Computed values

double perovskite Ca3WO6(001)/cubic Si(110) was studied in r2SCAN+rVV10 with HSE06 band edges, where its VBM of Ca3WO6 relative to Si equals -3.47 eV and its CBM of Ca3WO6 relative to Si equals 0.0362 eV.

Within r2SCAN+rVV10, Fm-3m KF(100) on I-42m Cu2WS4(001) is found to have a work of separation per unit area of 0.218 J m⁻², a minimum interfacial distance of 3.42 Å and a dipole-induced potential shift at the interface of -0.496 eV.

cubic SrF2(111)/tetragonal YPO4(100) was studied in r2SCAN+rVV10, where its work of separation per unit area equals 0.961 J m⁻², its minimum interfacial distance equals 2.13 Å and its dipole-induced potential shift at the interface equals 0.0688 eV.

Pbcn Mo2C(101) on F-43m BAs(111)A, fit 3 was studied in r2SCAN+rVV10 (remark: this method failed a lab check: work of separation), where its work of separation per unit area equals 3.48 J m⁻².

Within r2SCAN+rVV10 with HSE06 band edges, cubic NaCl(100)/monoclinic NdS2(100) (remark: 4f levels left out) is found to have a VBM of NaCl relative to NdS2 of -3.20 eV and a CBM of NaCl relative to NdS2 of 2.47 eV.

the trigonal Ti3O(0001)/cubic GaSb(111)A contact was studied in r2SCAN+rVV10 with HSE06 band edges (remark: this method failed a lab check: a barrier's change between two metals on one substrate), where its barrier height ΦBn equals 0.370 eV and its barrier height ΦBp equals 0.244 eV.

K4InBr4Cl (I4/m) was studied in HSE06, where its calculated bandgap equals 3.9 eV.

Fm-3m HfO2(110) on P2/c ZnWO4(110) was studied in r2SCAN+rVV10 with HSE06 band edges, where its VBM of HfO2 relative to ZnWO4 equals 0.804 eV and its CBM of HfO2 relative to ZnWO4 equals 1.89 eV.

Within HSE06 with spin–orbit coupling, the junction between Si1−xGex (x = 0.1875) and Si1−xGex (x = 0.28125), coherently strained to (001)-oriented Si0.75Ge0.25 is found to have a CBM of Si0.71875Ge0.28125 relative to Si0.8125Ge0.1875 of 0.0840 eV, a VBM of Si0.8125Ge0.1875 relative to Si0.71875Ge0.28125 of -0.0751 eV, a calculated band gap Eg of Si0.8125Ge0.1875 of 1.01 eV and a calculated band gap Eg of Si0.71875Ge0.28125 of 1.02 eV.

Within r2SCAN+rVV10, rhombohedral PdCoO2(01-12)/hexagonal Ti2InN(10-10) is found to have a work of separation per unit area of 1.65 J m⁻², a minimum interfacial distance of 1.97 Å and a contact potential across the interface of 1.01 eV.

Measurements on Al on GaN find a Schottky barrier for electrons of 0.8 eV (n-type, chemically cleaned, air-exposed, SXPS) and a Schottky barrier for holes of 2.5 eV (chemically cleaned, air-exposed surface, SXPS). the fcc Al(110)/cubic GaN(110) contact was studied in r2SCAN+rVV10 with HSE06 band edges (remark: this method failed a lab check: a barrier's change between two metals on one substrate), where its barrier height ΦBn equals 0.701 eV and its barrier height ΦBp equals 2.30 eV.

the monoclinic TiO(20-1)/cubic SrS(100) contact was studied in r2SCAN+rVV10 with HSE06 band edges (remark: this method failed a lab check: a barrier's change between two metals on one substrate), where its barrier height ΦBn equals 0.855 eV and its barrier height ΦBp equals 2.56 eV.

Measurements on Te2SeO7 (Pmn21) find a density of 4.82 g/cm³ (directly measured density, not X-ray). Te2SeO7 (Pmn21) was studied in r2SCAN+rVV10, where its mass per unit volume equals 4.92 g/cm^3, its decomposition energy (negative if stable) equals 37 meV atom⁻¹ and its cohesive energy (E_coh) equals 3.70 eV per atom.

the Pt(111)–MgWO4(010) interface was studied in r2SCAN+rVV10 with HSE06 band edges, where its barrier height ΦBn equals 1.65 eV.

trigonal La2O3(0001)/grossite CaAl4O7(100) was studied in r2SCAN+rVV10 with HSE06 band edges, where its VBM of La2O3 relative to CaAl4O7 equals 0.978 eV and its CBM of La2O3 relative to CaAl4O7 equals 0.372 eV.

Within r2SCAN+rVV10 with HSE06 band edges, the cubic ScPt3(100)/rock-salt MgO(100) contact (remark: this method failed a lab check: a barrier's change between two metals on one substrate) is found to have a barrier height ΦBn of 4.23 eV and a barrier height ΦBp of 2.47 eV.